Relaxed structures from a DFT study of Cu on Ga's site in GaAlSb2 (P-4m2)

They can include metastable forms and reference structures, such as a clean host or a free molecule. Learned potentials proposed many of the starting structures, and made any amorphous part.

A periodic cell (Al12CuGa11Sb24, charge -2), relaxed in r2SCAN+rVV10 with forces of up to 0.16 eV/Å left:
48
Lattice="-4.3383 -8.6766 -6.1288 4.3383 -8.6766 6.1288 -8.6766 4.3383 6.1288" pbc="T T T"
Al -2.231 -10.883 -3.092
Al -6.446 -6.48 -3.099
Al -2.233 -6.468 -3.082
Sb -6.506 -8.672 -1.559
Sb -2.169 -8.678 -1.577
Sb -2.151 -13.038 -1.533
Sb -6.509 -4.333 -1.522
Sb -2.137 -4.318 -1.521
Ga -8.725 -4.331 -0.052
Ga -4.33 -8.681 -0.028
Ga -0.022 -8.673 -0.018
Ga -4.322 -4.315 -0.011
Ga -0.016 -13.07 0.064
Ga 0.003 -4.286 0.066
Sb 0.008 -15.298 1.449
Sb 0.006 -2.054 1.443
Sb -4.342 -10.848 1.506
Sb 0.003 -10.843 1.506
Sb -8.695 -6.497 1.515
Sb -4.345 -6.506 1.507
Sb 0.002 -6.511 1.514
Sb -8.699 -2.179 1.529
Sb -4.32 -2.151 1.524
Al -2.103 -2.188 3.036
Al -6.49 -10.899 3.091
Al -2.168 -10.843 3.057
Al 2.146 -10.793 3.094
Al 2.148 -6.575 3.097
Al -6.521 -6.516 3.062
Al -2.172 -6.518 3.062
Al -6.508 -2.148 3.055
Sb -6.537 -8.689 4.603
Sb -2.175 -8.681 4.612
Sb -6.504 -4.331 4.595
Sb -2.18 -4.344 4.604
Sb -6.521 0.018 4.604
Sb -6.616 -13.014 4.669
Sb 2.302 -8.685 4.669
Cu -8.665 -13.011 6.125
Ga -4.359 -8.678 6.132
Ga 0.066 -8.682 6.062
Ga 0.012 -4.361 6.12
Ga -4.333 -0.001 6.12
Ga -4.341 -4.349 6.156
Sb 0.017 -6.532 7.645
Sb -4.338 -6.522 7.682
Sb -4.342 -2.165 7.67
Al -2.137 -6.451 9.217

A periodic cell (Al12CuGa11Sb24), relaxed in r2SCAN+rVV10 with forces of up to 0.16 eV/Å left:
48
Lattice="-4.3383 -8.6766 -6.1288 4.3383 -8.6766 6.1288 -8.6766 4.3383 6.1288" pbc="T T T"
Al -2.191 -10.863 -3.069
Al -6.484 -6.5 -3.078
Al -2.186 -6.492 -3.07
Sb -2.156 -13.063 -1.536
Sb -6.523 -8.673 -1.514
Sb -2.161 -8.679 -1.525
Sb -6.496 -4.325 -1.511
Sb -2.152 -4.302 -1.513
Ga -8.704 -4.34 -0.056
Ga -8.679 -8.675 0.022
Ga -4.337 -8.681 -0.017
Ga -4.325 -4.323 -0.004
Ga 0.011 -4.251 0.015
Sb 0.005 -15.314 1.524
Sb -4.336 -10.861 1.507
Sb 0.013 -10.876 1.505
Sb -8.683 -6.492 1.538
Sb -4.346 -6.512 1.52
Sb 0.008 -6.491 1.514
Sb -8.68 -2.178 1.533
Sb -4.33 -2.152 1.536
Sb 0.007 -2.034 1.517
Al -2.16 -10.855 3.035
Al -2.167 -6.515 3.045
Al -6.48 -10.921 3.073
Al 2.165 -10.796 3.062
Al 2.158 -6.588 3.071
Al -6.513 -6.519 3.065
Al -6.506 -2.152 3.062
Al -2.137 -2.172 3.058
Sb -6.509 -8.714 4.603
Sb -2.165 -8.688 4.602
Sb -2.163 -4.356 4.606
Sb -6.49 -4.338 4.608
Sb -6.505 0.032 4.617
Sb -6.615 -13.017 4.713
Sb 2.292 -8.693 4.702
Cu -8.671 -13.015 6.126
Ga -8.675 -8.772 6.128
Ga -4.335 -8.687 6.117
Ga 0.049 -8.695 6.057
Ga 0.02 -4.364 6.11
Ga -8.671 -4.336 6.104
Ga -4.322 -4.349 6.139
Sb 0.011 -6.535 7.645
Sb -4.322 -6.524 7.678
Sb -4.333 -2.184 7.68
Al -2.134 -6.446 9.203

A periodic cell (Al12CuGa11Sb24, atomic moments summing to 1.1 μB), relaxed in r2SCAN+rVV10:
48
Lattice="-4.3383 -8.6766 -6.1288 4.3383 -8.6766 6.1288 -8.6766 4.3383 6.1288" pbc="T T T"
Al -6.482 -6.52 -3.116
Sb -6.475 -4.347 -1.552
Sb -2.176 -13.017 -1.528
Sb -6.504 -8.686 -1.548
Sb -2.176 -8.687 -1.548
Sb -2.157 -4.34 -1.546
Ga -0.016 -13.018 0.013
Ga -8.666 -8.685 0.001
Ga -4.34 -8.683 -0.013
Ga -8.655 -4.347 -0.05
Ga -4.321 -4.338 -0.019
Sb 0.003 -15.257 1.44
Sb 0.006 -2.112 1.433
Sb -4.352 -10.851 1.531
Sb 0.004 -10.833 1.542
Sb -8.668 -6.507 1.515
Sb -4.339 -6.512 1.51
Sb 0.007 -6.517 1.527
Sb -8.668 -2.184 1.516
Sb -4.336 -2.16 1.5
Al -10.878 -6.515 3.015
Al -10.872 -2.177 3.017
Al -6.497 -2.172 3.049
Al -2.138 -2.168 3.011
Al -6.504 -10.88 3.113
Al -2.177 -10.838 3.062
Al 2.164 -10.792 3.105
Al -6.505 -6.508 3.059
Al -2.174 -6.506 3.054
Al 2.162 -6.546 3.097
Sb -6.519 -8.674 4.617
Sb -2.208 -8.669 4.611
Sb -6.497 -4.338 4.602
Sb -2.169 -4.331 4.587
Sb -6.495 -0.004 4.6
Sb -6.565 -13.011 4.724
Sb 2.234 -8.663 4.725
Ga -0.017 -8.669 6.086
Ga -8.681 -4.34 6.104
Ga -4.329 -4.332 6.137
Ga -0.007 -4.335 6.123
Ga -8.669 0.003 6.123
Ga -4.362 -8.667 6.153
Sb -4.336 -6.49 7.685
Sb -0.018 -6.505 7.655
Sb -4.331 -2.178 7.682
Al -2.167 -6.465 9.237
Cu -4.336 -4.346 12.242

A periodic cell (Al12CuGa11Sb24, charge -1, atomic moments summing to 0.6 μB), relaxed in r2SCAN+rVV10:
48
Lattice="-4.3383 -8.6766 -6.1288 4.3383 -8.6766 6.1288 -8.6766 4.3383 6.1288" pbc="T T T"
Al -2.202 -10.856 -3.081
Al -6.471 -6.491 -3.088
Al -2.197 -6.478 -3.079
Sb -2.166 -13.036 -1.539
Sb -6.515 -8.668 -1.536
Sb -2.163 -8.667 -1.545
Sb -6.498 -4.325 -1.525
Sb -2.159 -4.304 -1.524
Ga -8.709 -4.33 -0.06
Ga -0.01 -13.086 0.018
Ga -8.675 -8.668 0.006
Ga -4.336 -8.669 -0.02
Ga -4.329 -4.314 -0.001
Ga 0.001 -4.262 0.027
Sb 0.007 -15.292 1.494
Sb 0.007 -10.862 1.508
Sb -4.34 -10.843 1.504
Sb -8.686 -6.485 1.518
Sb -4.345 -6.503 1.515
Sb 0.001 -6.489 1.511
Sb -8.683 -2.173 1.521
Sb -4.33 -2.14 1.523
Sb 0.001 -2.051 1.496
Al -2.168 -10.844 3.045
Al -6.489 -10.893 3.074
Al 2.159 -10.787 3.076
Al 2.154 -6.563 3.077
Al -6.519 -6.508 3.06
Al -2.172 -6.51 3.054
Al -2.135 -2.174 3.051
Al -6.507 -2.146 3.055
Sb -6.521 -8.689 4.598
Sb -2.177 -8.68 4.6
Sb -6.503 -4.327 4.597
Sb -2.175 -4.344 4.602
Sb -6.511 0.027 4.606
Sb -6.603 -13.002 4.674
Sb 2.272 -8.674 4.676
Ga -4.349 -8.675 6.124
Ga 0.04 -8.672 6.064
Ga 0.007 -4.354 6.12
Ga -8.682 -4.333 6.115
Ga -4.337 -4.34 6.141
Sb 0.008 -6.524 7.648
Sb -4.332 -6.511 7.67
Sb -4.338 -2.168 7.666
Al -2.144 -6.447 9.209
Cu -4.332 -4.338 12.247

A periodic cell (Al12CuGa11Sb24, charge +1, atomic moments summing to 0.5 μB), relaxed in r2SCAN+rVV10 with forces of up to 0.17 eV/Å left:
48
Lattice="-4.3383 -8.6766 -6.1288 4.3383 -8.6766 6.1288 -8.6766 4.3383 6.1288" pbc="T T T"
Al -2.208 -10.853 -3.112
Al -6.487 -6.527 -3.113
Sb -2.17 -13.031 -1.525
Sb -6.513 -8.689 -1.533
Sb -2.177 -8.688 -1.538
Sb -6.475 -4.349 -1.541
Sb -2.16 -4.335 -1.54
Ga -8.665 -4.357 -0.067
Ga -0.005 -13.045 -0.008
Ga -4.342 -8.684 -0.018
Ga -4.321 -4.345 -0.021
Sb -0.005 -2.087 1.447
Sb -0.003 -15.287 1.452
Sb -4.344 -10.856 1.529
Sb 0.011 -10.844 1.529
Sb -8.68 -6.507 1.521
Sb -4.343 -6.518 1.515
Sb 0.012 -6.513 1.526
Sb -8.678 -2.186 1.511
Sb -4.338 -2.167 1.507
Al -2.166 -10.848 3.049
Al -2.17 -6.507 3.044
Al -10.873 -2.182 3.012
Al -6.508 -2.172 3.04
Al -2.146 -2.171 3.018
Al -6.496 -10.897 3.095
Al 2.169 -10.801 3.083
Al 2.167 -6.551 3.082
Al -6.513 -6.51 3.051
Sb -6.514 -8.689 4.611
Sb -2.191 -8.675 4.608
Sb -6.497 -4.339 4.602
Sb -2.164 -4.341 4.595
Sb -6.503 0.002 4.604
Sb -6.587 -13.015 4.736
Sb 2.254 -8.669 4.735
Ga -4.351 -8.677 6.127
Ga 0 -8.685 6.074
Ga -8.678 -4.336 6.09
Ga -4.328 -4.336 6.126
Ga 0 -4.341 6.116
Ga -8.673 0.019 6.11
Ga -4.338 -0.006 6.129
Sb -4.333 -6.502 7.678
Sb -0.015 -6.515 7.652
Sb -4.33 -2.185 7.681
Al -2.164 -6.463 9.218
Cu -4.328 -4.349 12.238

A periodic cell (Al12CuGa11Sb24, charge +1, atomic moments summing to 1.7 μB), relaxed in r2SCAN+rVV10:
48
Lattice="-4.3383 -8.6766 -6.1288 4.3383 -8.6766 6.1288 -8.6766 4.3383 6.1288" pbc="T T T"
Cu -4.328 -8.683 -6.094
Al -6.488 -6.504 -3.079
Al -2.202 -6.519 -3.095
Sb -2.165 -13.012 -1.505
Sb -6.487 -8.684 -1.538
Sb -2.167 -8.689 -1.534
Sb -6.512 -4.337 -1.517
Sb -2.168 -4.339 -1.529
Ga 0.008 -13.018 0.014
Ga -4.328 -8.687 -0.004
Ga -8.697 -4.353 -0.003
Ga -4.331 -4.335 -0.004
Sb 0.027 -2.129 1.445
Sb -0.019 -15.242 1.457
Sb -4.347 -10.852 1.539
Sb -8.667 -6.524 1.524
Sb -4.332 -6.508 1.517
Sb 0.01 -6.517 1.535
Sb -8.682 -2.178 1.529
Sb -4.322 -2.164 1.524
Sb 0.019 -10.833 1.552
Al -10.862 -6.527 3.034
Al -2.124 -2.174 3.025
Al -6.514 -10.882 3.098
Al -2.165 -10.852 3.063
Al -6.494 -6.519 3.062
Al -2.163 -6.509 3.061
Al 2.179 -6.515 3.079
Al -6.498 -2.185 3.051
Sb -6.505 -8.685 4.614
Sb -2.162 -8.677 4.605
Sb -6.499 -4.344 4.605
Sb -2.161 -4.331 4.598
Sb -6.5 -0.013 4.601
Sb -6.597 -13.037 4.684
Sb 2.266 -8.651 4.686
Ga -4.328 -8.686 6.132
Ga 0.029 -8.675 6.124
Ga -8.671 -4.343 6.112
Ga -4.328 -4.343 6.128
Ga -0.001 -4.341 6.129
Ga -8.667 -0.013 6.123
Ga -4.324 -0.016 6.112
Sb -4.328 -6.508 7.656
Sb -0.002 -6.501 7.665
Sb -4.328 -2.174 7.663
Al -6.48 -6.478 9.223
Al -2.172 -6.499 9.214

A periodic cell (Al24CuGa23Sb48, atomic moments summing to 1.1 μB), relaxed in r2SCAN+rVV10 with forces of up to 0.11 eV/Å left:
96
Lattice="8.6766 0 -12.2576 4.3383 13.0149 -6.1288 8.6766 4.3383 12.2576" pbc="T T T"
Al 10.88 10.857 -15.366
Sb 10.857 8.683 -13.802
Sb 10.853 13.023 -13.81
Sb 15.177 13.017 -13.811
Ga 13.016 8.678 -12.272
Ga 13.015 13.015 -12.28
Ga 8.663 4.332 -12.216
Sb 8.64 2.099 -10.821
Sb 8.678 6.528 -10.739
Sb 13.015 6.511 -10.745
Sb 8.692 10.847 -10.748
Sb 13.023 10.851 -10.748
Sb 17.363 15.19 -10.735
Al 6.537 2.197 -9.216
Al 10.785 2.17 -9.239
Al 6.506 6.516 -9.193
Al 10.845 6.51 -9.199
Al 10.856 10.844 -9.203
Al 15.186 10.839 -9.199
Al 6.529 10.869 -9.189
Sb 10.841 4.332 -7.667
Sb 6.503 8.68 -7.653
Sb 10.841 13.013 -7.659
Sb 15.186 13.012 -7.66
Sb 6.496 4.34 -7.647
Sb 10.851 8.676 -7.65
Sb 15.183 8.674 -7.649
Sb 6.416 12.977 -7.613
Ga 8.637 13.015 -6.163
Ga 4.349 0.003 -6.14
Ga 8.677 4.34 -6.143
Ga 13.012 4.337 -6.136
Ga 4.343 8.687 -6.098
Ga 8.673 8.682 -6.138
Ga 13.017 8.677 -6.122
Ga 13.014 13.018 -6.141
Ga 17.36 13.022 -6.139
Sb 4.338 10.912 -4.705
Sb 4.325 2.157 -4.599
Sb 8.676 2.17 -4.617
Sb 4.331 6.494 -4.597
Sb 8.678 6.51 -4.614
Sb 13.02 6.504 -4.596
Sb 8.671 10.855 -4.615
Sb 13.015 10.856 -4.606
Sb 17.347 10.857 -4.602
Sb 13.011 15.186 -4.606
Sb 17.358 15.189 -4.61
Al 6.505 2.166 -3.076
Al 10.85 2.168 -3.075
Al 6.507 6.497 -3.073
Al 10.843 6.506 -3.069
Al 6.47 10.846 -3.109
Al 10.839 10.848 -3.071
Al 19.514 10.836 -3.058
Al 15.177 10.852 -3.059
Al 15.185 15.19 -3.069
Al 2.154 2.131 -3.029
Al 15.186 6.486 -3.028
Sb 2.15 4.322 -1.51
Sb 6.508 4.331 -1.525
Sb 10.854 4.338 -1.526
Sb 15.269 4.333 -1.463
Sb 6.503 8.679 -1.546
Sb 10.845 8.679 -1.527
Sb 15.188 8.682 -1.517
Sb 10.845 13.017 -1.524
Sb 15.179 13.023 -1.517
Cu 0.014 0.015 0.007
Ga 4.33 4.332 -0.007
Ga 8.679 4.338 -0.005
Ga 13.05 4.347 -0.014
Ga 8.668 8.678 -0.017
Ga 13.012 8.673 -0.002
Ga 8.669 13.018 -0.014
Ga 13.01 13.021 0.012
Ga 17.36 13.03 -0.015
Sb 4.311 2.163 1.515
Sb 8.67 6.513 1.518
Sb 13.013 6.509 1.532
Sb 8.677 10.849 1.512
Sb 13.009 10.844 1.528
Sb 13.02 15.185 1.538
Al 6.493 2.168 3.053
Al 6.501 6.505 3.062
Al 10.838 6.509 3.065
Al 10.838 10.846 3.069
Al 10.856 15.208 3.093
Sb 6.509 4.335 4.606
Sb 10.843 4.339 4.613
Sb 10.838 8.672 4.615
Sb 10.86 13.013 4.611
Ga 8.673 4.339 6.146
Ga 8.668 8.678 6.144
Ga 13.005 8.674 6.138
Sb 8.672 6.51 7.669

A periodic cell (Al24CuGa23Sb48, charge -1, atomic moments summing to 0.6 μB), relaxed in r2SCAN+rVV10:
96
Lattice="8.6766 0 -12.2576 4.3383 13.0149 -6.1288 8.6766 4.3383 12.2576" pbc="T T T"
Al 10.888 10.863 -15.374
Sb 10.85 8.691 -13.802
Sb 10.848 13.026 -13.805
Sb 15.192 13.023 -13.8
Ga 13.014 8.674 -12.264
Ga 13.019 13.016 -12.279
Ga 8.665 4.292 -12.217
Sb 8.68 2.068 -10.798
Sb 8.675 6.51 -10.75
Sb 13.009 6.505 -10.736
Sb 8.677 10.85 -10.744
Sb 13.021 10.851 -10.742
Sb 17.36 15.183 -10.746
Al 6.555 2.191 -9.229
Al 10.79 2.184 -9.224
Al 6.508 6.517 -9.192
Al 10.834 6.505 -9.194
Al 15.191 10.844 -9.195
Al 6.517 10.888 -9.18
Al 10.846 10.854 -9.203
Sb 6.498 4.338 -7.651
Sb 10.86 4.333 -7.655
Sb 6.496 8.69 -7.66
Sb 10.836 8.686 -7.661
Sb 15.185 8.673 -7.651
Sb 15.197 13.018 -7.654
Sb 6.427 12.977 -7.57
Sb 10.851 13.017 -7.648
Ga 8.645 13.023 -6.171
Ga 4.351 0.004 -6.134
Ga 4.334 4.345 -6.12
Ga 8.68 4.348 -6.141
Ga 13.015 4.345 -6.125
Ga 4.338 8.723 -6.1
Ga 8.663 8.692 -6.135
Ga 13.007 8.672 -6.135
Ga 13.024 13.015 -6.136
Ga 17.373 13.027 -6.132
Sb 4.369 10.936 -4.683
Sb 4.321 2.167 -4.595
Sb 8.681 2.174 -4.62
Sb 4.332 6.514 -4.604
Sb 8.671 6.52 -4.61
Sb 13.024 6.517 -4.602
Sb 13.012 10.846 -4.611
Sb 8.674 10.865 -4.611
Sb 17.348 10.851 -4.61
Sb 13.016 15.19 -4.613
Sb 17.358 15.205 -4.618
Al 6.509 2.162 -3.076
Al 10.851 2.174 -3.076
Al 6.501 6.514 -3.065
Al 10.844 6.506 -3.073
Al 6.477 10.849 -3.092
Al 10.838 10.849 -3.071
Al 15.179 10.832 -3.062
Al 19.516 10.84 -3.063
Al 15.191 15.185 -3.075
Al 2.154 2.11 -3.024
Al 15.17 6.45 -3.033
Sb 2.148 4.322 -1.523
Sb 6.494 4.334 -1.531
Sb 10.843 4.34 -1.526
Sb 15.282 4.322 -1.459
Sb 6.514 8.689 -1.523
Sb 10.852 8.678 -1.527
Sb 15.197 8.658 -1.528
Sb 10.848 13.021 -1.527
Sb 15.183 13.013 -1.53
Ga 13.056 4.345 -0.062
Ga 4.322 4.326 -0.004
Ga 8.673 4.339 -0.016
Ga 8.684 8.676 0
Ga 13.026 8.668 -0.002
Ga 8.67 13.018 -0.012
Ga 13.015 13.027 0.005
Ga 17.353 13.021 -0.007
Sb 4.325 2.164 1.528
Sb 8.684 6.506 1.521
Sb 13.029 6.496 1.515
Sb 13.016 10.848 1.517
Sb 8.684 10.853 1.52
Sb 13.013 15.187 1.536
Al 6.501 2.171 3.052
Al 6.509 6.502 3.06
Al 10.863 6.507 3.056
Al 10.85 10.857 3.069
Al 10.83 15.236 3.081
Sb 6.51 4.337 4.606
Sb 10.853 4.34 4.603
Sb 10.847 8.676 4.604
Sb 10.862 13.032 4.597
Ga 8.681 4.333 6.133
Ga 8.677 8.667 6.137
Sb 8.669 6.5 7.667
Cu 8.675 4.345 12.242

A periodic cell (Al24CuGa23Sb48, charge +1, atomic moments summing to 0.6 μB), relaxed in r2SCAN+rVV10 with forces of up to 0.14 eV/Å left:
96
Lattice="8.6766 0 -12.2576 4.3383 13.0149 -6.1288 8.6766 4.3383 12.2576" pbc="T T T"
Sb 10.869 8.695 -13.821
Sb 10.862 13.026 -13.815
Sb 15.183 13.02 -13.812
Ga 13.017 8.683 -12.279
Ga 13.018 13.014 -12.28
Ga 8.653 4.339 -12.225
Sb 8.645 2.089 -10.835
Sb 8.682 6.529 -10.752
Sb 13.016 6.511 -10.753
Sb 8.698 10.845 -10.756
Sb 13.027 10.847 -10.753
Sb 17.366 15.188 -10.739
Al 10.787 2.17 -9.246
Al 10.844 6.506 -9.207
Al 10.857 10.839 -9.204
Al 15.187 10.833 -9.201
Al 6.526 10.854 -9.194
Al 15.189 15.176 -9.209
Sb 10.844 4.329 -7.673
Sb 6.516 8.662 -7.66
Sb 10.857 8.668 -7.656
Sb 15.189 8.664 -7.655
Sb 10.852 13.006 -7.663
Sb 15.189 13.004 -7.664
Sb 6.498 4.33 -7.65
Sb 6.435 12.951 -7.601
Ga 8.655 13.013 -6.162
Ga 8.678 4.337 -6.148
Ga 13.016 4.333 -6.144
Ga 4.345 8.676 -6.12
Ga 8.679 8.677 -6.142
Ga 13.021 8.674 -6.13
Ga 13.019 13.018 -6.141
Ga 17.361 13.017 -6.148
Sb 4.365 10.895 -4.729
Sb 4.321 2.141 -4.59
Sb 8.677 2.166 -4.622
Sb 4.335 6.483 -4.599
Sb 8.681 6.503 -4.62
Sb 13.021 6.497 -4.605
Sb 8.686 10.845 -4.62
Sb 13.018 10.848 -4.614
Sb 17.352 10.845 -4.609
Sb 13.012 15.184 -4.614
Sb 17.358 15.184 -4.629
Al 6.505 2.166 -3.074
Al 6.51 6.5 -3.077
Al 10.844 6.504 -3.078
Al 10.847 10.846 -3.074
Al 19.511 10.843 -3.066
Al 6.486 10.855 -3.112
Al 15.177 10.85 -3.072
Al 15.185 15.189 -3.081
Al 19.552 15.22 -3.135
Al 15.18 6.481 -3.034
Sb 6.507 8.678 -1.551
Sb 2.151 4.318 -1.508
Sb 6.51 4.33 -1.527
Sb 10.847 4.331 -1.538
Sb 15.265 4.321 -1.458
Sb 10.849 8.673 -1.537
Sb 15.19 8.674 -1.526
Sb 10.847 13.014 -1.531
Sb 15.181 13.017 -1.531
Cu 0.016 0.014 -0.014
Ga 4.332 4.337 -0.011
Ga 8.681 4.34 -0.01
Ga 13.032 4.354 -0.028
Ga 8.674 8.684 -0.025
Ga 13.01 8.677 -0.013
Ga 8.676 13.018 -0.015
Ga 13.011 13.017 0.001
Ga 17.356 13.039 -0.033
Sb 4.313 2.16 1.507
Sb 8.673 6.514 1.506
Sb 13.014 6.51 1.516
Sb 8.68 10.847 1.508
Sb 13.014 10.84 1.519
Sb 13.025 15.177 1.528
Al 6.495 2.165 3.044
Al 15.204 6.537 3.029
Al 6.504 6.501 3.053
Al 10.837 6.507 3.053
Al 10.84 10.84 3.061
Al 15.181 10.845 3.054
Al 10.858 15.208 3.088
Sb 6.513 4.33 4.594
Sb 10.848 4.335 4.599
Sb 10.842 8.664 4.606
Sb 10.862 13.005 4.601
Ga 8.675 4.33 6.133
Ga 13.021 4.341 6.111
Ga 8.669 8.672 6.137
Ga 12.996 8.665 6.136
Sb 8.67 6.494 7.661
Al 10.81 6.47 9.235

A periodic cell (Al24CuGa23Sb48, charge -2), relaxed in r2SCAN+rVV10:
96
Lattice="8.6766 0 -12.2576 4.3383 13.0149 -6.1288 8.6766 4.3383 12.2576" pbc="T T T"
Al 10.905 10.826 -15.347
Sb 10.841 8.674 -13.776
Sb 10.851 13.015 -13.811
Sb 15.176 13.012 -13.812
Ga 13.016 8.666 -12.255
Ga 8.702 13.016 -12.265
Ga 13.015 13.015 -12.278
Ga 8.672 4.283 -12.187
Ga 8.684 8.674 -12.243
Sb 8.675 2.061 -10.794
Sb 8.671 6.507 -10.73
Sb 13.011 6.499 -10.725
Sb 8.676 10.848 -10.737
Sb 13.021 10.845 -10.737
Sb 17.359 15.173 -10.735
Al 6.565 2.189 -9.222
Al 10.785 2.187 -9.222
Al 6.514 6.53 -9.173
Al 10.836 6.515 -9.182
Al 15.189 10.848 -9.19
Al 6.529 10.908 -9.159
Al 10.847 10.858 -9.198
Sb 6.503 4.344 -7.655
Sb 10.854 4.338 -7.65
Sb 6.481 8.704 -7.644
Sb 10.833 8.692 -7.648
Sb 15.186 8.678 -7.644
Sb 6.399 13.017 -7.586
Sb 10.851 13.017 -7.641
Sb 15.203 13.02 -7.647
Ga 8.62 13.022 -6.19
Ga 4.348 4.341 -6.12
Ga 8.677 4.349 -6.134
Ga 13.008 4.343 -6.111
Ga 4.336 8.732 -6.058
Ga 8.652 8.699 -6.124
Ga 13.004 8.677 -6.126
Cu 4.342 13.013 -6.124
Ga 13.026 13.016 -6.132
Ga 17.377 13.029 -6.119
Sb 4.336 10.952 -4.666
Sb 4.336 2.17 -4.608
Sb 8.68 2.17 -4.614
Sb 4.332 6.507 -4.602
Sb 8.667 6.517 -4.603
Sb 13.02 6.518 -4.593
Sb 13.016 10.848 -4.598
Sb 17.356 10.85 -4.596
Sb 8.654 10.872 -4.606
Sb 13.017 15.183 -4.595
Sb 17.373 15.204 -4.604
Al 6.51 2.162 -3.071
Al 10.848 2.177 -3.068
Al 6.497 6.505 -3.054
Al 10.839 6.507 -3.063
Al 6.446 10.827 -3.094
Al 10.827 10.848 -3.071
Al 15.202 15.186 -3.065
Al 2.189 2.111 -3.031
Al 2.175 6.492 -3.044
Al 15.171 6.454 -3.023
Al 15.186 10.834 -3.046
Sb 2.14 4.317 -1.517
Sb 6.494 4.329 -1.518
Sb 10.844 4.34 -1.515
Sb 15.295 4.338 -1.455
Sb 6.516 8.68 -1.515
Sb 10.851 8.679 -1.517
Sb 15.202 8.661 -1.513
Sb 10.846 13.015 -1.517
Sb 15.185 13.016 -1.515
Ga 13.072 4.339 -0.06
Ga 4.312 4.322 0.001
Ga 8.67 4.333 -0.003
Ga 8.68 8.667 0.011
Ga 13.029 8.667 0.008
Ga 8.652 13.014 -0.016
Ga 13.015 13.027 0.02
Sb 4.319 2.153 1.526
Sb 8.685 6.497 1.538
Sb 13.032 6.489 1.523
Sb 8.684 10.848 1.525
Sb 13.02 10.845 1.532
Sb 13.018 15.186 1.556
Al 6.491 2.17 3.062
Al 6.506 6.503 3.074
Al 10.868 6.504 3.068
Al 10.85 10.864 3.081
Al 10.831 15.242 3.099
Sb 6.509 4.335 4.62
Sb 10.848 4.338 4.619
Sb 10.847 8.679 4.61
Sb 10.868 13.037 4.614
Ga 8.68 8.665 6.15
Ga 8.679 4.338 6.156
Sb 8.677 6.506 7.686

A periodic cell (Al12CuGa11Sb24, net moment 2 μB), relaxed in HSE06:
48
Lattice="-4.3383 -8.6766 -6.1288 4.3383 -8.6766 6.1288 -8.6766 4.3383 6.1288" pbc="T T T"
Al -6.486 -6.523 -3.115
Sb -6.506 -8.685 -1.55
Sb -2.179 -8.687 -1.55
Sb -6.473 -4.351 -1.557
Sb -2.154 -4.334 -1.553
Sb -2.179 -13.019 -1.533
Ga -0.016 -13.015 0.003
Ga -8.669 -8.683 0.003
Ga -4.344 -8.682 -0.012
Ga -8.649 -4.35 -0.043
Ga -4.317 -4.338 -0.021
Sb 0.011 -2.127 1.446
Sb 0.008 -15.244 1.454
Sb -4.353 -10.849 1.538
Sb 0.001 -10.831 1.541
Sb -8.664 -6.509 1.524
Sb -4.34 -6.509 1.511
Sb 0.008 -6.518 1.534
Sb -8.665 -2.181 1.519
Sb -4.333 -2.166 1.505
Al -10.871 -6.514 3.019
Al -10.863 -2.178 3.022
Al -2.139 -2.165 3.015
Al -6.508 -10.879 3.113
Al -2.177 -10.84 3.063
Al 2.162 -10.792 3.1
Al -6.501 -6.509 3.062
Al -2.175 -6.504 3.052
Al 2.163 -6.545 3.095
Al -6.495 -2.173 3.05
Sb -6.518 -8.676 4.612
Sb -2.207 -8.667 4.602
Sb -6.497 -4.337 4.598
Sb -2.171 -4.332 4.582
Sb -6.496 -0.005 4.594
Sb -6.548 -13.01 4.719
Sb 2.213 -8.665 4.714
Ga -0.025 -8.673 6.09
Ga -8.682 -4.337 6.101
Ga -4.33 -4.332 6.138
Ga -0.011 -4.332 6.126
Ga -8.669 -0.001 6.116
Ga -4.359 -8.667 6.151
Sb -4.336 -6.493 7.689
Sb -0.02 -6.504 7.656
Sb -4.333 -2.176 7.683
Al -2.168 -6.465 9.239
Cu -4.341 -4.347 12.236

A periodic cell (Al12CuGa11Sb24, charge -1, net moment 1 μB), relaxed in HSE06:
48
Lattice="-4.3383 -8.6766 -6.1288 4.3383 -8.6766 6.1288 -8.6766 4.3383 6.1288" pbc="T T T"
Al -2.197 -10.858 -3.077
Al -6.478 -6.492 -3.083
Al -2.189 -6.48 -3.074
Sb -2.164 -13.039 -1.543
Sb -6.517 -8.668 -1.535
Sb -2.167 -8.671 -1.548
Sb -6.501 -4.326 -1.528
Sb -2.154 -4.302 -1.53
Ga -8.711 -4.329 -0.058
Ga -0.009 -13.086 0.012
Ga -8.681 -8.67 0.007
Ga -4.337 -8.668 -0.018
Ga -4.328 -4.314 -0.006
Ga 0.004 -4.262 0.023
Sb 0.007 -15.284 1.516
Sb 0.004 -10.861 1.508
Sb -4.334 -10.843 1.507
Sb -8.685 -6.488 1.522
Sb -4.346 -6.498 1.517
Sb -0.001 -6.489 1.515
Sb -8.681 -2.169 1.523
Sb -4.329 -2.147 1.529
Sb 0.002 -2.057 1.514
Al -2.166 -10.843 3.049
Al -6.485 -10.896 3.071
Al 2.156 -10.787 3.072
Al 2.153 -6.561 3.074
Al -6.519 -6.508 3.062
Al -2.173 -6.509 3.055
Al -2.136 -2.172 3.057
Al -6.508 -2.147 3.057
Sb -6.522 -8.694 4.588
Sb -2.178 -8.677 4.597
Sb -6.5 -4.328 4.595
Sb -2.176 -4.345 4.6
Sb -6.512 0.03 4.597
Sb -6.59 -13.004 4.66
Sb 2.258 -8.673 4.66
Ga -4.352 -8.672 6.125
Ga 0.039 -8.677 6.066
Ga 0.009 -4.351 6.12
Ga -8.684 -4.332 6.112
Ga -4.337 -4.339 6.145
Sb 0.01 -6.523 7.643
Sb -4.332 -6.512 7.676
Sb -4.337 -2.166 7.67
Al -2.139 -6.446 9.204
Cu -4.333 -4.336 12.243
